First-principles data

At the HSE06 on r2SCAN+rVV10 geometries level, Sr-doped polar orthorhombic Hf0.25Zr0.75O2 (Pca2₁) with Sr on 3.12% of cation sites and charge-compensating vacancies on 1.56% of O sites (zero pressure, single Zr24Hf7SrO63 SQS realization, uniform (no nucleation or domain walls) switching through the tetragonal phase) shows a calculated band gap Eg (at the transition state) of 5.35 eV. According to HSE06 on r2SCAN+rVV10 geometries, monolayer SnSe2 on a polar monolayer of α-In2Se3-type Al2Se3 (1×1 on 1×1 cells, the polar layer strained to fit, the polar layer's dipole towards SnSe2, which lies on its fourfold side) (remark: not checked against measurements) has a calculated band gap Eg of 0.38 eV. According to HSE06 on r2SCAN+rVV10 geometries, polar o-HfO2 co-doped on the cation sublattice with Ba (3.12%) and Mo (3.12%) (zero pressure, single Hf30BaMoO64 SQS realization, uniform (no nucleation or domain walls) switching through the tetragonal phase) has a calculated band gap Eg (at the transition state) of 3.40 eV. According to HSE, polar orthorhombic (Pca21) ZrO2 with Y on 6.25% of the cation sites and Mo on 3.12% of the cation sites (stress-free, one quasi-random Zr29Y2MoO64 cell) (remark: not checked against measurements) has a calculated band gap Eg (counting any defect levels) of 3.50 eV. According to HSE06 on r2SCAN+rVV10 geometries, polar orthorhombic (Pca21) HfO2 with Ce on 12.5% of the cation sites ((111) film at +2% biaxial strain, one quasi-random Hf28Ce4O64 cell, lowest unconstrained path found for polarization reversal in 32 formula units) has a calculated band gap Eg (at the transition state) of 3.82 eV. At the HSE06 on r2SCAN+rVV10 geometries level, Sc,W co-doped antipolar orthorhombic Pbca ZrO2 with 6.25% Sc and 3.12% W on the cation sites (no applied stress, one SQS realization with cell contents Zr29Sc2WO64) (remark: not checked against measurements) shows a calculated band gap Eg (counting any defect levels) of 4.05 eV. According to HSE06 on r2SCAN+rVV10 geometries, antipolar orthorhombic (Pbca) HfO2 with Gd on 12.5% of the cation sites and compensating vacancies on 3.12% of the O sites (clamped to the polar phase's (111) plane at -2% biaxial strain, in its own lowest orientation, one quasi-random Hf28Gd4O62 cell) (remark: not checked against measurements; 4f levels left out) has a calculated band gap Eg (counting any defect levels) of 5.62 eV. According to r2SCAN+rVV10, a bilayer of SnSSe (Se-Sn-S from the bottom) on SnSe2 in AbC BcA stacking (sites lettered from the bottom, anions in capitals, strained to a common lattice) (remark: not checked against measurements) has a calculated band gap Eg of 0.86 eV. According to HSE06 on r2SCAN+rVV10 geometries, polar orthorhombic (Pca21) Hf0.5Zr0.5O2 with Ce on 6.25% of the cation sites ((001) film at +3% biaxial strain, one quasi-random Hf15Zr15Ce2O64 cell, uniform polarization reversal with the polar and spacer layers swapping roles) has a calculated band gap Eg (at the transition state) of 3.82 eV. According to HSE06 on r2SCAN+rVV10 geometries, Mg and Si co-doped wurtzite AlN (16.7% and 16.7% of cation sites, respectively) ((0001) film, biaxial strain ε = -1%, one Al32Mg8Si8N48 quasirandom cell, lowest-lying unconstrained +P to −P path found, 48 f.u.) has a calculated band gap Eg (at the transition state) of 4.29 eV. At the HSE06 on r2SCAN+rVV10 geometries level, Ba-doped Sr4Ti3O10 (Ruddlesden-Popper phase, 1 Sr replaced per 2 formula units) (stress-free, space group Amm2) (remark: not checked against measurements) shows a calculated band gap Eg of 3.36 eV. At the HSE06 on r2SCAN+rVV10 geometries level, wurtzite ZnS with 33.3% Mg on the cation sublattice (no applied stress, one SQS realization with cell contents Zn32Mg16S48) (remark: this method missed its lab check) shows a calculated band gap Eg (counting any defect levels) of 3.80 eV. According to HSE06 on r2SCAN+rVV10 geometries, Zn-doped tetragonal (P42/nmc) Hf0.5Zr0.5O2 with Zn on 3.12% of cation sites and compensating vacancies on 1.56% of O sites (coherent with the (111) plane of the polar phase at -2% biaxial strain, in its own most stable orientation, one SQS supercell (Zr16Hf15ZnO63)) (remark: not checked against measurements; the tetragonal cell is distorted, and is tetragonal only on average) has a calculated band gap Eg (counting any defect levels) of 5.55 eV. According to HSE06 on r2SCAN+rVV10 geometries, orthorhombic (oIII, Pca2_1) ZrO2 with 1.56% of its oxygen sites left vacant without charge compensation ((111) film at -2% biaxial strain (Zr32O63 cell), uniform switching through the Pbcm phase, oxygen moving across the cation layers) has a calculated band gap Eg (at the transition state) of 2.62 eV. According to HSE06 on r2SCAN+rVV10 geometries, monoclinic P21/c Hf0.5Zr0.5O2 with 6.25% cation-site Ba doping and 3.12% of O sites vacant for charge compensation (coherent with the (001) plane of the polar phase at 0% biaxial strain, in its own most stable orientation, one SQS supercell (Hf15Zr15Ba2O62)) (remark: not checked against measurements) has a calculated band gap Eg (counting any defect levels) of 5.45 eV. At the r²SCAN level, Ca and Sn co-doped wurtzite GaN (4.17% and 4.17% of cation sites, respectively) (no applied stress, one SQS realization with cell contents Ga44Ca2Sn2N48) (remark: the same calculation in HSE06 missed its lab check) shows a calculated band gap Eg (counting any defect levels) of 2.01 eV. According to HSE06 on r2SCAN+rVV10 geometries, gallium-doped zinc blende ZnO, 12.5% of cation sites, with vacancy compensation on 6.25% of cation sites (no applied stress, one SQS realization with cell contents Zn39Ga6O48) (remark: this method missed its lab check) has a calculated band gap Eg (counting any defect levels) of 2.33 eV. According to HSE06 on r2SCAN+rVV10 geometries, Ca and Zr co-doped wurtzite GaN (8.33% and 8.33% of cation sites, respectively) ((0001) film, -2% biaxial strain, Ga40Ca4Zr4N48 SQS cell, homogeneous polarization switching via the h-BN-like structure) has a calculated band gap Eg (at the transition state) of 2.74 eV. According to HSE06 on r2SCAN+rVV10 geometries, perovskite BaTiO3 with 2 Er for Ti and 1 O vacancy in 8 formula units (lowest arrangement found, stress-free, space group P1) (remark: not checked against measurements; 4f levels left out) has a calculated band gap Eg of 4.17 eV. At the HSE06 on r2SCAN+rVV10 geometries level, monolayer InS (GaSe type) on monolayer SnSe2, parallel-stacked, AbC AbbA (site order bottom to top, uppercase = anion, coherently strained layers) (remark: not checked against measurements) shows a calculated band gap Eg of 1.49 eV. At the DD-PBE0 on r2SCAN+rVV10 geometries level, (K,Nb)-substituted perovskite BaTiO3 with 4 K_Ba and 4 Nb_Ti in a 8-f.u. cell (single special quasirandom structure, fully relaxed (zero stress), SG Cc) (remark: not checked against measurements) shows a calculated band gap Eg of 3.16 eV. At the LDA level, ZrSSe (S-Zr-Se from the top) on SnS2 in the AbC AbC stacking (site order bottom to top, uppercase = anion, coherently strained layers) (remark: not checked against measurements) shows a calculated band gap Eg of 0.34 eV. According to LDA, (Na, Y) co-doped layered hexagonal ZnO with 8.33% Na and 8.33% Y on the cation sites, layers held flat (no applied stress, one SQS realization with cell contents Zn40Na4Y4O48) (remark: the same calculation in HSE06 missed its lab check) has a calculated band gap Eg (counting any defect levels) of 1.05 eV. According to LDA, the antipolar Pbca phase of ZrO2 with Ga substituted on 6.25% of the cation sites and 1.56% of the O sites vacant for charge compensation (coherent with the (001) plane of the polar phase at 0% biaxial strain, in its own most stable orientation, one SQS supercell (Zr30Ga2O63)) (remark: not checked against measurements) has a calculated band gap Eg (counting any defect levels) of 3.54 eV.